Calculated properties

When TiNbAlC (space group P-3m1, No. 164) is calculated with DFT (r2SCAN), the calculated band gap is 0.00 eV.